First-principles data

Task: estimate the r2SCAN+rVV10 result for the reaction O-H* + Al(OiPr)3 → O-Al(OiPr)2* + iPrOH (first ligand exchange) on hydroxylated α-cristobalite SiO2(101) (single silanols, 4.9 OH/nm²) (simulation cell of area 1.63 nm²).
Answer: highest occupied level of the slab relative to the vacuum level before the reaction -8.31 eV, slab LUMO energy relative to vacuum before the reaction step -1.59 eV and Δμ_⊥ per cell (TS minus unreacted surface, positive toward vacuum) 0.44 e Å

Task: estimate the HSE06-D3(BJ)//r2SCAN+rVV10 result for the reaction O-H* + O-Zr(NMe2)3* → (O)2Zr(NMe2)2* + HNMe2 (later ligand exchange; following O-H* + Zr(NMe2)4 → O-Zr(NMe2)3* + HNMe2; the grafted Zr is bonded to two O and one OH of the surface) on hydroxylated m-HfO2(001) with 7.6 bridging OH per nm² (simulation cell of area 1.06 nm²).
Answer: theoretical electronic gap of the thin slab model with its surface states prior to the reaction step 4.02 eV, highest occupied level of the slab relative to the vacuum level before the reaction -5.47 eV, slab LUMO energy relative to vacuum before the reaction step -1.45 eV, theoretical electronic gap of the thin slab model with its surface states in the TS structure 4.20 eV, theoretical HOMO–LUMO gap of the thin slab after reaction (including surface states, any gaseous by-product removed) 4.54 eV and post-reaction HOMO level of the slab relative to E_vac (any gaseous by-product removed) -5.73 eV

Q: What does HSE06 ΔSCF on r2SCAN+rVV10 geometries give for a C atom (in C2H6N; bonded to 3 H and N; one of 2 alike) of reacted Sn(NMe2)4 (split into C6H18FN3Sn (with F from the slab, with no bond to the surface) and C2H6N (on Si)) on silicon (100) surface in the 2×1 reconstruction with one fluorine atom bonded to each dimer atom (θ = 0.85 nm⁻²) (remark: its lab check passed, but had no case like this; other products may be lower)?
A: The C 1s binding energy (referenced to the vacuum level of the adsorbate-free surface, calibrated to one measured line) is 291.16 eV.

Q: What does DD-r2SCAN give for the Al-Si pair (AlSi–SiN) in beta-trisilicon tetranitride (at the N site with 3 Si neighbors (average distance 1.73 Å), spin moment 0 μB in the 0 charge state and 1 μB in the -1 charge state, with the -1 charge state in a metastable structure) (remark: one charge is never the lowest (negative U); the pair isn't bound at some charges)?
A: The transition level ε(−/0) measured from the VBM is 4.77 eV and the transition level ε(−/0) measured down from the CBM is 2.18 eV.

Task: estimate the DD-PBE0 on HSE06 geometries result for the Be-Sc pair (BeSi–ScSi) in 4H-carborundum (4H polytype, charge 0, spin 1/2, on the quasi-cubic site of Si and the quasi-cubic site of Si, about C1 symmetry, nucleus: Si with 3 C at 1.81 to 1.83 Å, 2.93 Å from the atom with the most spin).
Answer: spin-up minus spin-down electron count in the atom's Voronoi cell 0.050 electrons

Task: estimate the rev-vdW-DF2 result for an adsorbed hydrogen atom on a molybdenum (321) surface already bearing 1.8 acetylacetonate groups per square nanometer (1.67 nm² cell, acac: acetylacetonate) (remark: the layer has a lower arrangement that the search missed).
Answer: minimum adsorbate–surface H–Mo distance 1.88 Å